A (101)-oriented surface of Ta2Si (ditantalum silicide) (I4/mcm) (3.9 Å thin film) was studied in PBEsol, where its work function equals 4.05 eV.
Within PBE, a NbGeSb(100) slab (P4/nmm) (3.7 Å thin film) is found to have a work function of 4.22 eV.
Within PBEsol, a (10-11)-oriented surface of titanium oxide (Ti3O2) (R-3c) (6.3 Å thin film) is found to have a work function of 2.98 eV.
Within PBEsol, a hcp elemental ruthenium(10-10) slab (4.7 Å thin film) is found to have a work function of 4.97 eV. Experiment gives it a work function of 4.6 eV (single crystal, (10-10) face, recommended from several methods).